Relaxed structures from a DFT study of these cases:
- H2 adsorbed on amorphous Ta2O5 with 4.7 OH per nm², carrying the product of O-H* + Mo(NMe2)4 → O-Mo(NMe2)3* + HNMe2 (with further changes of bonds)
- the reaction Mo(NMe2)2(NMe2·H)* + H2 → MoH(NMe2)(NMe2·H)* + HNMe2 on amorphous Ta2O5 with 4.7 OH per nm², carrying the product of O-H* + Mo(NMe2)4 → O-Mo(NMe2)3* + HNMe2 (with further changes of bonds)

They can include metastable forms and reference structures, such as a clean host or a free molecule. Learned potentials proposed many of the starting structures, and made any amorphous part.

A slab (C6H29MoN3O66Ta24, net moment 2 μB), relaxed in r2SCAN+rVV10 with the first 49 atoms held:
129
Lattice="11.1278 0 0 -0.443 11.4116 0 0 0 30" pbc="T T F"
H 3.724 9.519 6
H 2.882 7.387 6.176
O 2.842 9.295 6.318
O 2.924 6.495 6.567
H 0.595 9.244 6.573
H 1.854 0.684 7.546
O 0.745 9.534 7.479
H 6.773 5.905 7.679
O 9.882 7.999 7.74
O 7.698 6.181 7.752
O 4.599 10.292 7.785
O 2.536 0.328 8.125
O 4.84 5.154 8.054
Ta 2.679 9.712 8.248
Ta 3.183 6.081 8.387
O 7.596 0.341 8.471
O 9.711 10.951 8.577
H 5.228 4.592 8.747
O 1.61 5.16 8.701
O 10.525 2.332 8.774
O 10.202 5.142 8.752
Ta 9.133 6.652 8.841
O 3.209 7.957 8.753
Ta 5.841 0.005 9.033
O 1.934 2.64 8.963
Ta 10.502 9.309 9.037
O 4.866 1.625 9.154
Ta 9.224 1.087 9.33
Ta 0.372 3.85 9.551
O 7.918 2.576 9.663
O 1.227 9.526 9.707
Ta 3.028 1.444 9.814
O 8.508 8.423 9.819
O 3.427 10.754 9.916
O -0.254 7.551 10.128
O 3.652 5.792 10.381
O 8.093 5.994 10.474
O 5.946 4.169 10.618
O 5.814 10.594 10.649
Ta 7.89 4.029 10.814
O 9.86 3.814 10.904
O 9.649 0.663 11.041
O 5.704 8.032 10.97
O 10.435 9.963 11.014
O 1.763 1.004 11.234
O 3.557 2.826 11.165
O 1.224 3.877 11.188
Ta 7.494 7.897 11.373
O 2.809 8.551 11.393
Ta 4.334 4.613 11.558
Ta 0.792 8.422 11.558
Ta 4.364 9.53 11.565
Ta -0.227 11.404 12.225
O 1.223 6.787 12.447
O -0.052 2.026 12.548
O 7.694 9.419 12.456
O 3.759 11.178 12.506
O 7.991 3.495 12.586
Ta 1.943 2.706 12.699
O 10.175 8.082 12.694
O 0.981 9.983 12.727
O 5.373 5.476 12.921
Ta 10.002 3.559 13.01
O 2.92 4.586 12.964
O 9.973 5.406 12.986
O 7.663 6.824 12.993
O 4.867 9.029 13.33
O 3.563 2.256 13.65
O 9.68 11.105 13.697
O 1.597 0.868 13.779
O 0.789 3.899 13.834
Ta 1.707 5.77 14.026
Ta 3.441 0.354 14.073
Ta 9.618 6.989 14.061
O 3.049 7.165 14.209
Ta 8.171 10.146 14.159
O 6.654 11.265 14.245
Ta 6.455 5.947 14.391
O 9.429 3.144 14.769
O 0.108 6.642 14.942
O 8.637 8.474 14.948
O 2.857 10.017 14.939
Ta 4.023 8.518 14.991
O 8.321 5.675 15.103
O 5.639 7.291 15.311
O 4.727 0.755 15.495
O 6.217 4.425 15.463
O 2.23 5.333 15.81
Ta 8.028 3.773 15.932
Ta 6.463 0.325 16.057
H 0.562 3.481 16.12
O 7.255 2.003 16.177
O 5.273 9.7 16.222
O 7.942 10.709 16.171
H 10.704 9.015 16.476
H 5.915 9.138 16.67
O 3.173 7.857 16.784
H 1.306 9.178 16.768
H 8.294 10.218 16.917
C 0.667 3.313 17.187
C 0.359 8.94 17.243
H 1.679 2.961 17.387
Mo 1.769 6.302 17.408
H -0.054 2.556 17.508
O 8.663 4.145 17.522
H 9.429 7.252 17.495
H 3.427 8.418 17.525
H 10.598 4.844 17.642
N 0.364 7.611 17.849
N 0.42 4.576 17.925
O 6.415 0.109 17.992
H 0.148 9.7 18.008
C 10.149 7.32 18.326
H 6.847 0.789 18.517
H 3.186 3.978 18.498
H 4.676 4.821 18.901
N 2.943 6.018 18.941
H 10.091 6.397 18.895
H 9.809 8.129 18.988
C 3.608 4.747 19.146
H 4.601 7.298 19.288
C 0.317 4.277 19.372
H 10.548 3.68 19.559
H 2.989 8.011 19.589
H 1.196 3.717 19.683
C 3.583 7.097 19.659
H 0.277 5.198 19.949
H 3.524 4.409 20.189
H 3.67 6.85 20.726

A slab (C6H31MoN3O66Ta24, net moment 2 μB), relaxed in r2SCAN+rVV10 with the first 49 atoms held:
131
Lattice="11.1278 0 0 -0.443 11.4116 0 0 0 30" pbc="T T F"
H 3.724 9.519 6
H 2.882 7.387 6.176
O 2.842 9.295 6.318
O 2.924 6.495 6.567
H 0.595 9.244 6.573
H 1.854 0.684 7.546
O 0.745 9.534 7.479
H 6.773 5.905 7.679
O 9.882 7.999 7.74
O 7.698 6.181 7.752
O 4.599 10.292 7.785
O 2.536 0.328 8.125
O 4.84 5.154 8.054
Ta 2.679 9.712 8.248
Ta 3.183 6.081 8.387
O 7.596 0.341 8.471
O 9.711 10.951 8.577
H 5.228 4.592 8.747
O 1.61 5.16 8.701
O 10.525 2.332 8.774
O 10.202 5.142 8.752
Ta 9.133 6.652 8.841
O 3.209 7.957 8.753
Ta 5.841 0.005 9.033
O 1.934 2.64 8.963
Ta 10.502 9.309 9.037
O 4.866 1.625 9.154
Ta 9.224 1.087 9.33
Ta 0.372 3.85 9.551
O 7.918 2.576 9.663
O 1.227 9.526 9.707
Ta 3.028 1.444 9.814
O 8.508 8.423 9.819
O 3.427 10.754 9.916
O -0.254 7.551 10.128
O 3.652 5.792 10.381
O 8.093 5.994 10.474
O 5.946 4.169 10.618
O 5.814 10.594 10.649
Ta 7.89 4.029 10.814
O 9.86 3.814 10.904
O 9.649 0.663 11.041
O 5.704 8.032 10.97
O 10.435 9.963 11.014
O 1.763 1.004 11.234
O 3.557 2.826 11.165
O 1.224 3.877 11.188
Ta 7.494 7.897 11.373
O 2.809 8.551 11.393
Ta 4.331 4.612 11.557
Ta 0.793 8.422 11.558
Ta 4.364 9.528 11.565
Ta -0.228 11.405 12.224
O -0.052 2.028 12.544
O 1.227 6.792 12.454
O 7.692 9.416 12.459
O 3.752 11.171 12.51
O 7.995 3.509 12.592
Ta 1.945 2.704 12.701
O 10.178 8.084 12.696
O 0.984 9.985 12.725
O 5.374 5.482 12.911
Ta 10.008 3.561 13.012
O 2.919 4.585 12.966
O 9.999 5.408 12.997
O 7.678 6.82 12.986
O 4.867 9.024 13.329
O 3.561 2.243 13.649
O 9.677 11.107 13.695
O 1.588 0.866 13.782
O 0.795 3.887 13.845
Ta 1.694 5.764 14.033
Ta 3.428 0.34 14.075
Ta 9.626 6.995 14.067
O 3.043 7.155 14.227
Ta 8.17 10.15 14.159
O 6.654 11.272 14.239
Ta 6.466 5.945 14.372
O 9.437 3.14 14.77
O 2.848 10.002 14.949
O 0.113 6.659 14.96
Ta 4.022 8.513 14.991
O 8.641 8.477 14.951
O 8.329 5.675 15.1
O 5.659 7.292 15.288
O 4.717 0.745 15.493
O 6.218 4.428 15.453
O 2.226 5.312 15.805
Ta 8.026 3.766 15.921
Ta 6.456 0.322 16.05
O 7.247 2.003 16.17
O 5.278 9.7 16.215
O 7.937 10.711 16.17
H 1.067 3.295 16.379
H 5.923 9.141 16.666
O 3.294 7.791 16.807
H 8.254 10.193 16.913
H 10.068 8.318 17.13
H 10.727 4.786 17.388
H 4.727 5.649 17.366
H 7.425 7.861 17.372
H 1.098 9.657 17.434
C 0.914 3.269 17.454
O 8.657 4.147 17.509
Mo 1.915 6.241 17.466
H 3.608 8.317 17.549
H 10.028 6.636 17.643
H 0.163 2.513 17.702
H 1.858 3.029 17.945
N 0.455 4.601 17.92
C 10.394 7.625 17.918
O 6.413 0.115 17.989
H 7.234 8.14 18.039
N 0.708 7.666 18.082
C 1.133 9.036 18.339
C 4.611 5.63 18.449
H 6.854 0.798 18.502
H 2.145 9.072 18.744
H 5.026 4.681 18.812
N 3.21 5.739 18.828
H 5.212 6.443 18.881
H 9.889 7.918 18.85
H 0.475 9.491 19.09
C 0.004 4.504 19.324
H 10.259 3.852 19.386
H 10.866 5.493 19.694
H 0.815 4.098 19.926
C 3.016 5.648 20.258
H 1.992 5.897 20.529
H 3.247 4.642 20.637
H 3.682 6.351 20.779

A slab (C6H31MoN3O66Ta24, net moment 2 μB), relaxed in r2SCAN+rVV10 with the first 49 atoms held:
131
Lattice="11.1278 0 0 -0.443 11.4116 0 0 0 30" pbc="T T F"
H 3.724 9.519 6
H 2.882 7.387 6.176
O 2.842 9.295 6.318
O 2.924 6.495 6.567
H 0.595 9.244 6.573
H 1.854 0.684 7.546
O 0.745 9.534 7.479
H 6.773 5.905 7.679
O 9.882 7.999 7.74
O 7.698 6.181 7.752
O 4.599 10.292 7.785
O 2.536 0.328 8.125
O 4.84 5.154 8.054
Ta 2.679 9.712 8.248
Ta 3.183 6.081 8.387
O 7.596 0.341 8.471
O 9.711 10.951 8.577
H 5.228 4.592 8.747
O 1.61 5.16 8.701
O 10.525 2.332 8.774
O 10.202 5.142 8.752
Ta 9.133 6.652 8.841
O 3.209 7.957 8.753
Ta 5.841 0.005 9.033
O 1.934 2.64 8.963
Ta 10.502 9.309 9.037
O 4.866 1.625 9.154
Ta 9.224 1.087 9.33
Ta 0.372 3.85 9.551
O 7.918 2.576 9.663
O 1.227 9.526 9.707
Ta 3.028 1.444 9.814
O 8.508 8.423 9.819
O 3.427 10.754 9.916
O -0.254 7.551 10.128
O 3.652 5.792 10.381
O 8.093 5.994 10.474
O 5.946 4.169 10.618
O 5.814 10.594 10.649
Ta 7.89 4.029 10.814
O 9.86 3.814 10.904
O 9.649 0.663 11.041
O 5.704 8.032 10.97
O 10.435 9.963 11.014
O 1.763 1.004 11.234
O 3.557 2.826 11.165
O 1.224 3.877 11.188
Ta 7.494 7.897 11.373
O 2.809 8.551 11.393
Ta 4.332 4.613 11.558
Ta 0.792 8.423 11.557
Ta 4.365 9.528 11.566
Ta -0.227 11.405 12.223
O 1.222 6.79 12.449
O -0.052 2.027 12.545
O 7.692 9.42 12.456
O 3.755 11.174 12.509
O 7.993 3.501 12.589
Ta 1.944 2.705 12.7
O 10.169 8.08 12.687
O 0.98 9.982 12.728
O 5.374 5.473 12.92
Ta 10.004 3.559 13.011
O 2.918 4.586 12.966
O 9.986 5.405 12.992
O 7.667 6.822 12.99
O 4.866 9.022 13.329
O 3.562 2.248 13.651
O 9.68 11.108 13.695
O 1.592 0.866 13.779
O 0.791 3.891 13.841
Ta 1.696 5.767 14.028
Ta 3.433 0.346 14.074
Ta 9.619 6.994 14.061
O 3.045 7.154 14.219
Ta 8.171 10.151 14.156
O 6.655 11.275 14.241
Ta 6.46 5.945 14.385
O 9.432 3.137 14.77
O 0.107 6.661 14.942
O 8.638 8.48 14.946
O 2.852 10.009 14.944
Ta 4.017 8.514 14.992
O 8.325 5.671 15.098
O 5.647 7.289 15.303
O 4.722 0.748 15.494
O 6.219 4.429 15.469
O 2.201 5.324 15.813
Ta 8.032 3.77 15.929
Ta 6.46 0.326 16.052
O 7.248 2.006 16.182
O 5.288 9.694 16.206
O 7.941 10.716 16.168
H 0.96 3.341 16.272
H 5.951 9.126 16.616
H 0.2 9.432 16.675
O 3.24 7.822 16.792
H 8.296 10.232 16.917
H 9.65 7.842 17.164
C 0.928 3.284 17.356
Mo 1.818 6.304 17.428
O 8.679 4.142 17.513
H 10.669 4.735 17.463
H 4.644 5.706 17.458
H 1.742 9.407 17.528
H 3.596 8.278 17.565
C 0.696 9.135 17.611
H 0.249 2.483 17.661
H 1.931 3.083 17.734
N 0.451 4.577 17.909
N 0.514 7.708 17.863
O 6.403 0.097 17.989
C 10.214 7.463 18.028
H 9.963 6.412 18.14
H 0.246 9.716 18.428
H 6.816 0.784 18.519
C 4.501 5.813 18.533
N 3.088 5.913 18.867
H 5.072 6.69 18.878
H 9.843 7.989 18.919
H 4.935 4.929 19.016
H 4.375 9.705 18.965
C 0.138 4.395 19.341
H 3.979 9.208 19.359
H 10.459 3.668 19.454
H -0.177 5.34 19.78
H 1.032 4.041 19.852
C 2.869 5.984 20.294
H 1.825 6.187 20.52
H 3.471 6.791 20.737
H 3.162 5.051 20.796

A slab (C6H29MoN3O66Ta24, net moment 2 μB), relaxed in r2SCAN+rVV10 with the first 49 atoms held:
129
Lattice="11.1278 0 0 -0.443 11.4116 0 0 0 30" pbc="T T F"
H 3.724 9.519 6
H 2.882 7.387 6.176
O 2.842 9.295 6.318
O 2.924 6.495 6.567
H 0.595 9.244 6.573
H 1.854 0.684 7.546
O 0.745 9.534 7.479
H 6.773 5.905 7.679
O 9.882 7.999 7.74
O 7.698 6.181 7.752
O 4.599 10.292 7.785
O 2.536 0.328 8.125
O 4.84 5.154 8.054
Ta 2.679 9.712 8.248
Ta 3.183 6.081 8.387
O 7.596 0.341 8.471
O 9.711 10.951 8.577
H 5.228 4.592 8.747
O 1.61 5.16 8.701
O 10.525 2.332 8.774
O 10.202 5.142 8.752
Ta 9.133 6.652 8.841
O 3.209 7.957 8.753
Ta 5.841 0.005 9.033
O 1.934 2.64 8.963
Ta 10.502 9.309 9.037
O 4.866 1.625 9.154
Ta 9.224 1.087 9.33
Ta 0.372 3.85 9.551
O 7.918 2.576 9.663
O 1.227 9.526 9.707
Ta 3.028 1.444 9.814
O 8.508 8.423 9.819
O 3.427 10.754 9.916
O -0.254 7.551 10.128
O 3.652 5.792 10.381
O 8.093 5.994 10.474
O 5.946 4.169 10.618
O 5.814 10.594 10.649
Ta 7.89 4.029 10.814
O 9.86 3.814 10.904
O 9.649 0.663 11.041
O 5.704 8.032 10.97
O 10.435 9.963 11.014
O 1.763 1.004 11.234
O 3.557 2.826 11.165
O 1.224 3.877 11.188
Ta 7.494 7.897 11.373
O 2.809 8.551 11.393
Ta 4.332 4.613 11.559
Ta 0.792 8.423 11.557
Ta 4.364 9.528 11.566
Ta -0.227 11.405 12.223
O 1.224 6.789 12.449
O -0.051 2.027 12.544
O 7.692 9.42 12.455
O 3.756 11.172 12.511
O 7.994 3.501 12.589
Ta 1.944 2.705 12.7
O 10.171 8.08 12.688
O 0.981 9.983 12.727
O 5.373 5.475 12.919
Ta 10.005 3.56 13.01
O 2.918 4.586 12.965
O 9.988 5.405 12.992
O 7.668 6.822 12.99
O 4.865 9.02 13.33
O 3.563 2.248 13.65
O 9.679 11.109 13.695
O 1.593 0.866 13.78
O 0.792 3.89 13.842
Ta 1.694 5.767 14.028
Ta 3.434 0.347 14.076
Ta 9.619 6.994 14.061
O 3.038 7.158 14.225
Ta 8.17 10.152 14.156
O 6.653 11.272 14.242
Ta 6.46 5.945 14.384
O 9.434 3.137 14.769
O 0.107 6.659 14.943
O 8.638 8.48 14.945
O 2.851 10.008 14.947
Ta 4.017 8.517 14.993
O 8.326 5.672 15.097
O 5.647 7.29 15.303
O 4.721 0.748 15.497
O 6.219 4.431 15.469
O 2.206 5.319 15.81
Ta 8.033 3.769 15.926
Ta 6.46 0.326 16.055
O 7.248 2.006 16.174
O 5.287 9.694 16.209
O 7.942 10.716 16.167
H 1.041 3.308 16.302
H 5.954 9.128 16.616
O 3.252 7.812 16.802
H 0.305 9.471 16.776
H 8.297 10.236 16.918
H 9.694 7.907 17.145
C 0.972 3.262 17.385
H 10.701 4.704 17.432
Mo 1.836 6.284 17.435
O 8.682 4.138 17.51
H 4.672 5.702 17.463
H 3.637 8.245 17.57
H 0.289 2.459 17.677
C 0.742 9.116 17.721
H 1.795 9.379 17.714
H 1.963 3.072 17.799
N 0.469 4.557 17.907
N 0.532 7.681 17.886
O 6.415 0.107 17.989
H 9.956 6.393 18.001
C 10.225 7.446 17.99
H 6.838 0.791 18.515
C 4.522 5.799 18.539
H 0.254 9.659 18.541
N 3.108 5.881 18.869
H 5.082 6.68 18.893
H 9.832 7.899 18.912
H 4.967 4.918 19.017
C 0.116 4.396 19.332
H 10.438 3.666 19.433
H 10.91 5.347 19.745
H 0.996 4.055 19.874
C 2.885 5.943 20.296
H 1.837 6.131 20.52
H 3.474 6.757 20.744
H 3.189 5.011 20.794

A slab (C6H29MoN3O66Ta24, net moment 2 μB), relaxed in r2SCAN+rVV10 with the first 49 atoms held:
129
Lattice="11.1278 0 0 -0.443 11.4116 0 0 0 30" pbc="T T F"
H 3.724 9.519 6
H 2.882 7.387 6.176
O 2.842 9.295 6.318
O 2.924 6.495 6.567
H 0.595 9.244 6.573
H 1.854 0.684 7.546
O 0.745 9.534 7.479
H 6.773 5.905 7.679
O 9.882 7.999 7.74
O 7.698 6.181 7.752
O 4.599 10.292 7.785
O 2.536 0.328 8.125
O 4.84 5.154 8.054
Ta 2.679 9.712 8.248
Ta 3.183 6.081 8.387
O 7.596 0.341 8.471
O 9.711 10.951 8.577
H 5.228 4.592 8.747
O 1.61 5.16 8.701
O 10.525 2.332 8.774
O 10.202 5.142 8.752
Ta 9.133 6.652 8.841
O 3.209 7.957 8.753
Ta 5.841 0.005 9.033
O 1.934 2.64 8.963
Ta 10.502 9.309 9.037
O 4.866 1.625 9.154
Ta 9.224 1.087 9.33
Ta 0.372 3.85 9.551
O 7.918 2.576 9.663
O 1.227 9.526 9.707
Ta 3.028 1.444 9.814
O 8.508 8.423 9.819
O 3.427 10.754 9.916
O -0.254 7.551 10.128
O 3.652 5.792 10.381
O 8.093 5.994 10.474
O 5.946 4.169 10.618
O 5.814 10.594 10.649
Ta 7.89 4.029 10.814
O 9.86 3.814 10.904
O 9.649 0.663 11.041
O 5.704 8.032 10.97
O 10.435 9.963 11.014
O 1.763 1.004 11.234
O 3.557 2.826 11.165
O 1.224 3.877 11.188
Ta 7.494 7.897 11.373
O 2.809 8.551 11.393
Ta 4.334 4.613 11.558
Ta 0.792 8.422 11.558
Ta 4.364 9.53 11.565
Ta -0.227 11.404 12.225
O 1.224 6.787 12.447
O -0.052 2.026 12.548
O 7.694 9.419 12.456
O 3.758 11.178 12.506
O 7.991 3.494 12.586
Ta 1.943 2.706 12.699
O 10.175 8.081 12.694
O 0.981 9.983 12.727
O 5.373 5.475 12.921
Ta 10.002 3.559 13.01
O 2.92 4.586 12.964
O 9.972 5.405 12.986
O 7.663 6.824 12.993
O 4.867 9.029 13.33
O 3.564 2.256 13.65
O 9.68 11.105 13.697
O 1.597 0.868 13.779
O 0.789 3.899 13.834
Ta 1.707 5.771 14.026
Ta 3.441 0.354 14.073
Ta 9.618 6.989 14.061
O 3.049 7.165 14.21
Ta 8.171 10.146 14.159
O 6.654 11.266 14.246
Ta 6.455 5.946 14.391
O 9.429 3.143 14.768
O 0.109 6.642 14.941
O 8.637 8.474 14.948
O 2.858 10.017 14.94
Ta 4.024 8.518 14.991
O 8.321 5.675 15.103
O 5.64 7.291 15.31
O 4.727 0.756 15.495
O 6.218 4.425 15.465
O 2.231 5.333 15.81
Ta 8.03 3.773 15.933
Ta 6.464 0.326 16.058
H 0.563 3.481 16.117
O 7.256 2.004 16.178
O 5.274 9.7 16.222
O 7.942 10.709 16.171
H 10.692 9.005 16.491
H 5.917 9.138 16.669
O 3.177 7.855 16.786
H 1.301 9.163 16.752
H 8.294 10.218 16.918
C 0.67 3.309 17.183
C 0.361 8.929 17.244
H 1.682 2.955 17.379
Mo 1.779 6.296 17.414
H -0.052 2.553 17.503
O 8.667 4.145 17.522
H 9.434 7.245 17.526
H 3.431 8.418 17.525
H 10.607 4.844 17.645
N 0.428 4.571 17.927
N 0.373 7.602 17.854
O 6.415 0.108 17.992
H 0.167 9.693 18.011
C 10.163 7.313 18.348
H 6.846 0.789 18.517
H 3.183 3.962 18.516
H 4.676 4.791 18.938
N 2.958 6.008 18.941
H 10.112 6.39 18.918
H 9.832 8.122 19.014
C 3.603 4.731 19.165
H 4.628 7.269 19.302
C 0.322 4.264 19.372
H 10.544 3.682 19.558
H 3.023 8.005 19.575
H 1.193 3.687 19.677
C 3.603 7.084 19.66
H 0.3 5.182 19.956
H 3.499 4.401 20.209
H 3.671 6.845 20.729

A slab (C6H29MoN3O66Ta24, net moment 2 μB), relaxed in r2SCAN+rVV10 with the first 49 atoms held:
129
Lattice="11.1278 0 0 -0.443 11.4116 0 0 0 30" pbc="T T F"
H 3.724 9.519 6
H 2.882 7.387 6.176
O 2.842 9.295 6.318
O 2.924 6.495 6.567
H 0.595 9.244 6.573
H 1.854 0.684 7.546
O 0.745 9.534 7.479
H 6.773 5.905 7.679
O 9.882 7.999 7.74
O 7.698 6.181 7.752
O 4.599 10.292 7.785
O 2.536 0.328 8.125
O 4.84 5.154 8.054
Ta 2.679 9.712 8.248
Ta 3.183 6.081 8.387
O 7.596 0.341 8.471
O 9.711 10.951 8.577
H 5.228 4.592 8.747
O 1.61 5.16 8.701
O 10.525 2.332 8.774
O 10.202 5.142 8.752
Ta 9.133 6.652 8.841
O 3.209 7.957 8.753
Ta 5.841 0.005 9.033
O 1.934 2.64 8.963
Ta 10.502 9.309 9.037
O 4.866 1.625 9.154
Ta 9.224 1.087 9.33
Ta 0.372 3.85 9.551
O 7.918 2.576 9.663
O 1.227 9.526 9.707
Ta 3.028 1.444 9.814
O 8.508 8.423 9.819
O 3.427 10.754 9.916
O -0.254 7.551 10.128
O 3.652 5.792 10.381
O 8.093 5.994 10.474
O 5.946 4.169 10.618
O 5.814 10.594 10.649
Ta 7.89 4.029 10.814
O 9.86 3.814 10.904
O 9.649 0.663 11.041
O 5.704 8.032 10.97
O 10.435 9.963 11.014
O 1.763 1.004 11.234
O 3.557 2.826 11.165
O 1.224 3.877 11.188
Ta 7.494 7.897 11.373
O 2.809 8.551 11.393
Ta 4.332 4.613 11.559
Ta 0.793 8.423 11.557
Ta 4.364 9.528 11.566
Ta -0.227 11.405 12.223
O -0.051 2.027 12.543
O 1.224 6.791 12.452
O 7.692 9.42 12.455
O 3.754 11.172 12.511
O 7.995 3.506 12.591
Ta 1.945 2.704 12.7
O 10.174 8.082 12.692
O 0.982 9.984 12.726
O 5.374 5.479 12.916
Ta 10.007 3.56 13.01
O 2.918 4.586 12.966
O 9.997 5.407 12.997
O 7.673 6.822 12.988
O 4.864 9.02 13.33
O 3.562 2.245 13.651
O 9.678 11.109 13.694
O 1.59 0.866 13.78
O 0.794 3.886 13.844
Ta 1.692 5.764 14.03
Ta 3.43 0.344 14.075
Ta 9.623 6.995 14.064
O 3.039 7.154 14.226
Ta 8.169 10.151 14.155
O 6.653 11.272 14.241
Ta 6.463 5.948 14.38
O 9.435 3.136 14.768
O 8.636 8.479 14.945
O 2.847 10.005 14.947
O 0.11 6.664 14.955
Ta 4.015 8.514 14.992
O 8.327 5.672 15.096
O 5.652 7.292 15.298
O 4.718 0.746 15.496
O 6.217 4.431 15.461
O 2.212 5.313 15.808
Ta 8.029 3.768 15.921
Ta 6.457 0.324 16.053
O 7.245 2.005 16.172
O 5.285 9.694 16.209
O 7.937 10.714 16.168
H 1.073 3.29 16.377
H 5.954 9.126 16.609
O 3.267 7.802 16.802
H 8.286 10.231 16.92
H 9.904 8.168 17.089
H 0.781 9.627 17.162
H 10.707 4.74 17.408
H 4.671 5.626 17.387
Mo 1.864 6.266 17.448
C 0.947 3.27 17.456
O 8.672 4.143 17.506
H 3.636 8.268 17.559
H 0.229 2.491 17.729
H 9.974 6.528 17.718
H 1.91 3.066 17.926
N 0.453 4.589 17.921
C 10.299 7.55 17.906
O 6.411 0.11 17.989
N 0.618 7.681 18
C 0.958 9.095 18.107
H 1.998 9.243 18.389
H 6.833 0.798 18.51
C 4.556 5.694 18.469
N 3.153 5.809 18.839
H 5.15 6.547 18.833
H 9.823 7.883 18.839
H 4.984 4.784 18.906
H 0.339 9.563 18.883
C 0.038 4.486 19.336
H 10.325 3.796 19.424
H 10.862 5.465 19.704
H 0.88 4.124 19.922
C 2.959 5.816 20.272
H 1.928 6.054 20.524
H 3.216 4.845 20.721
H 3.603 6.572 20.743

A slab (C4H24MoN2O66Ta24, net moment 2 μB), relaxed in r2SCAN+rVV10 with the first 49 atoms held:
121
Lattice="11.1278 0 0 -0.443 11.4116 0 0 0 30" pbc="T T F"
H 3.724 9.519 6
H 2.882 7.387 6.176
O 2.842 9.295 6.318
O 2.924 6.495 6.567
H 0.595 9.244 6.573
H 1.854 0.684 7.546
O 0.745 9.534 7.479
H 6.773 5.905 7.679
O 9.882 7.999 7.74
O 7.698 6.181 7.752
O 4.599 10.292 7.785
O 2.536 0.328 8.125
O 4.84 5.154 8.054
Ta 2.679 9.712 8.248
Ta 3.183 6.081 8.387
O 7.596 0.341 8.471
O 9.711 10.951 8.577
H 5.228 4.592 8.747
O 1.61 5.16 8.701
O 10.525 2.332 8.774
O 10.202 5.142 8.752
Ta 9.133 6.652 8.841
O 3.209 7.957 8.753
Ta 5.841 0.005 9.033
O 1.934 2.64 8.963
Ta 10.502 9.309 9.037
O 4.866 1.625 9.154
Ta 9.224 1.087 9.33
Ta 0.372 3.85 9.551
O 7.918 2.576 9.663
O 1.227 9.526 9.707
Ta 3.028 1.444 9.814
O 8.508 8.423 9.819
O 3.427 10.754 9.916
O -0.254 7.551 10.128
O 3.652 5.792 10.381
O 8.093 5.994 10.474
O 5.946 4.169 10.618
O 5.814 10.594 10.649
Ta 7.89 4.029 10.814
O 9.86 3.814 10.904
O 9.649 0.663 11.041
O 5.704 8.032 10.97
O 10.435 9.963 11.014
O 1.763 1.004 11.234
O 3.557 2.826 11.165
O 1.224 3.877 11.188
Ta 7.494 7.897 11.373
O 2.809 8.551 11.393
Ta 4.332 4.612 11.56
Ta 0.793 8.431 11.551
Ta 4.364 9.528 11.564
Ta -0.229 11.409 12.225
O 1.231 6.78 12.419
O -0.051 2.029 12.542
O 7.697 9.417 12.456
O 3.751 11.162 12.517
O 7.992 3.502 12.589
Ta 1.943 2.707 12.699
O 10.189 8.08 12.699
O 0.988 9.989 12.722
O 5.379 5.455 12.932
Ta 10.004 3.563 13.013
O 2.914 4.583 12.954
O 9.98 5.409 12.99
O 7.666 6.826 12.996
O 4.868 9.018 13.331
O 3.56 2.239 13.646
O 9.679 11.108 13.693
O 1.586 0.867 13.786
O 0.79 3.898 13.834
Ta 1.684 5.784 14.002
Ta 3.424 0.34 14.079
Ta 9.62 6.997 14.069
O 3.042 7.157 14.207
Ta 8.171 10.152 14.159
O 6.655 11.276 14.231
Ta 6.462 5.935 14.396
O 9.443 3.133 14.77
O 0.118 6.646 14.934
Ta 4.029 8.509 14.987
O 8.643 8.481 14.95
O 2.857 9.998 14.964
O 8.331 5.67 15.103
O 5.634 7.275 15.313
O 4.715 0.754 15.49
O 6.228 4.437 15.503
O 2.281 5.267 15.753
Ta 8.053 3.771 15.942
Ta 6.46 0.332 16.042
O 7.248 2.011 16.166
H 0.945 3.289 16.21
O 5.287 9.711 16.192
O 7.945 10.728 16.162
H 5.882 9.161 16.712
O 3.274 7.79 16.824
H 8.286 10.229 16.907
C 0.839 3.13 17.28
H -0.078 2.569 17.478
O 8.697 4.108 17.53
Mo 2.379 5.954 17.508
H 3.084 8.495 17.452
H 1.696 2.564 17.646
H -0.039 4.911 17.575
O 6.411 0.112 17.976
N 0.78 4.441 17.971
H 5.916 5.726 18.027
H 4.877 3.577 18.283
H 1.322 7.003 18.409
H 4.993 7.206 18.37
H 6.873 0.768 18.505
N 3.892 5.421 18.556
C 5.141 6.17 18.663
H 3.187 3.451 18.799
C 4.103 4.026 18.918
C 0.464 4.259 19.404
H 10.655 3.708 19.511
H 5.495 6.141 19.699
H 1.272 3.704 19.881
H 0.375 5.233 19.878
H 4.424 3.949 19.963
